crystal	symmetry	functional	atomic volume [Å^3/atom]
CeAu2Cl6	C2/c	r2SCAN+rVV10	27
BaNi5P2	Immm	r2SCAN	15
VW2Si6	C222	r2SCAN	13
monoclinic Ge<sub>2</sub>SbO<sub>6</sub>	C2/c	r2SCAN	14
tetragonal PdZnIn	I4/mmm	r2SCAN	18
monoclinic Hg<sub>5</sub>Re<sub>2</sub>O<sub>10</sub>	P2<sub>1</sub>/c	r2SCAN+rVV10	17
TlMnFe2Cl8	P1	r2SCAN+U+rVV10	26
LaPt3Sb	I4mm	r2SCAN	21